According to HSE06@PBE, the (110) cubic lithium iodide surface (t_film = 4.3 Å) has a calculated minimum direct energy gap of 4.785 eV. Experimentally, bulk LiI (rock salt, Fm-3m) has a band gap of 6.1 eV (mostly low-temperature values).
At the DFT (PBE) level, the (010) titanium monosilicide surface (Cmmm, orthorhombic) (t_film = 22.7 Å) shows a WF of 3.60 eV.
At the PBE+D3(BJ) level, Bi substituting for Pt (next to 6 Se) in Pt3S2Se4 (P-3m1) (1 in 12) shows a substitutional energy of 1.24 eV.
At the r2SCAN meta-GGA level, MgInPt2Zn2 (Imm2, orthorhombic) shows an electronic DOS in a window of about ±0.4 eV centered on the Fermi energy of 0.271 states/eV per atom.
At the MACE-MPA-0 (machine-learned potential) level, SrPbHfRuO6 (Pmmm, orthorhombic) shows an atomic volume of 13.5 Å³ per atom.
According to DFT (PBEsol), a neutral vacancy on the N sublattice (V_{N}) (next to 3 Hf and 3 Ti) in Ti2HfCN2 (P3m1, trigonal) (+2.4% biaxial (0001) strain, 24-atom supercell, elemental reference states) has a defect formation energy of 3.06 eV.
According to DFT (PBEsol), substitutional B on the N site (B_{N}) in B1 zirconium mononitride (1-in-27 replacement) has an electronic DOS in a window of about ±0.4 eV centered on the Fermi energy of 0.296 states/eV per atom.
At the r2SCAN meta-GGA level, Sb substituting for Sn in TiSn2S6 (P-3m1) (1 in 8) (remark: doubtful: it includes the strain energy of another functional's geometry) shows a substitutional energy of 1.18 eV.
According to DFT (PBEsol), substitutional Pt on the Au site (Pt_{Au}) in AuAg3 (P-6m2, hexagonal) (dopant: Pt, 11.1%) has a unit-cell parameter a of 2.865 Å, a cell parameter along the c axis of 9.368 Å, a ⟨d_NN⟩ (dopant site, 12-fold coordination) of 2.860 Å and a volumetric strain based on volume per atom of -0.308 %.
At the DFT-LDA level, the (100) surface of Al5PAs4 (I-4m2) (6.0 Å film) shows a conduction band minimum below the vacuum level of 5.19 eV.
At the r2SCAN meta-GGA level, the (001) surface of Hf2Au (I4/mmm) (5.8 Å film) shows a WF of 3.92 eV.
At the r2SCAN meta-GGA level, LiAgNb2N3F3 (C2, monoclinic) shows an atomic volume of 12.8 Å³ per atom.